## Si-substituted InP (F-43m, 1.56% Si occupancy on the In site, 3.1×10²⁰ cm⁻³), periodically repeated neutral dopants, r2SCAN+rVV10 lattice constants of the pristine host, site symmetry -43m
DFT-r2SCAN results
remark: not checked against measurements
⟨dNN⟩ around Si: 2.309 Å
distance of Si from the ideal lattice position: 0.00 Å
average bond length of the replaced host atom before doping: 2.549 Å